We ran DD-PBE0 on HSE06 geometries on Ca on Al's site next to Ti on Al's site in wurtzite AlN [P63mc] (charge +1, spin 1/2, about C1 symmetry, nucleus: Ca with 5 N at 2.16 to 2.84 Å, part of the defect, 2.21 Å from the atom with the most spin) and found that its eQV_zz/h for ⁴³Ca is 3.26 MHz and its net spin within the atom's Voronoi cell is 0.048 electrons.

We ran HSE06 on the calcium-sulfur pair (Ca_Hf–S_O) in monoclinic HfO2 [P21/c] (charge -1, spin 1/2, on the O site with 3 Hf at a mean 2.08 Å, about C1 symmetry, nucleus: Ca with 6 O at 2.19 to 2.40 Å and 1 S at 2.90 Å, part of the defect, 2.9 Å from the atom with the most spin) (remark: this charge is never the stable one) and found that its eQV_zz/h for ⁴³Ca is -3.47 MHz, its nuclear quadrupole coupling asymmetry η is 0.61, its net spin within the atom's Voronoi cell is 0.018 electrons, its s-orbital spin population in the atom's PAW sphere is 0.001 electrons, its p-projected spin magnetization within the atom's PAW sphere is 0.001 electrons and its d contribution to the site's PAW-sphere spin magnetisation is 0.006 electrons.